We ran PBEsol on GaAl2PN2 [Cm] and found that its mean distance from the N site to its 4 nearest neighbours is 1.956 Å.